formula, symmetry, system, method, dopant defect formation energy with EF at the centre of the gap [eV]
CdZnSi2As4, No. 82, substitutional B on the Si site, "the study of a defect (r²SCAN, against HSE06's band edges)", 0.70
moissanite-6H (silicon carbide), -, substitutional B on the Si site, "the study of a defect (r²SCAN, against HSE06's band edges, with one trapped carrier's self-interaction removed)", 1.52
AgCd2AlTe4, No. 121, substitutional Na on the Cd site, "the study of a defect (r²SCAN+rVV10, against HSE06's band edges)", 0.42
Ag2Al2Se3S, No. 5, substitutional Be on the Al site, "the study of a defect (r²SCAN, against HSE06's band edges)", 0.38
Cd2ZnS3, No. 44, substitutional Na on the Cd site, "the study of a defect (r²SCAN, against HSE06's band edges, with one trapped carrier's self-interaction removed)", 0.52
Be2SnGeP4, No. 82, substitutional Li on the Be site, "the study of a defect (r²SCAN, against HSE06's band edges)", 0.81
Ba2ErBiO6, No. 12, substitutional K on the Ba site, "the study of a defect (r²SCAN, against HSE06's band edges)", 0.51
olivine-type Mg2GeS4, -, substitutional Li on the Mg site, "the study of a defect (r²SCAN, against HSE06's band edges)", 0.25
Ag2Ga2SeS3, No. 5, substitutional Zn on the Ga site, "the study of a defect (r²SCAN, against HSE06's band edges)", 0.29
γ-tristrontium tungstate, -, substitutional Na on the Sr site, "the study of a defect (r²SCAN, against HSE06's band edges)", -0.05
In2AlP3, I-4m2, Zn on In's site, "the study of a defect (r²SCAN, against HSE06's band edges)", 0.05
La2MgO2Se2, No. 115, substitutional Ca on the La site, "the study of a defect (r²SCAN, against HSE06's band edges, with one trapped carrier's self-interaction removed)", 0.73
Bi2(SeO3)2(SeO4), C2/c, Pb on Bi's site, "the study of a defect (r²SCAN, against HSE06's band edges, with one trapped carrier's self-interaction removed)", -0.18